With r2SCAN ΔSCF on r2SCAN+rVV10 geometries, we obtain for a surface Hf atom (bonded to 6 O, and to Br of the adsorbate; 1.3 Å below the adsorbate-free surface's top heavy atom) beside reacted HBr (split into Br (on Hf) and H (on O)) on clean m-HfO2(-111) (coverage 0.76 × 10¹⁴ cm⁻²) (remark: its lab check passed, but had no case like this; other products may be lower; less sure for a transition metal in a compound) a core-level Hf 4f7/2 binding-energy shift (relative to the substrate's own line) of 0.08 eV, an initial-state part of the Hf 4f7/2 shift (relative to the substrate's own line) of 0.07 eV and a final-state (screening) part of the Hf 4f7/2 shift (relative to the substrate's own line) of 0.01 eV.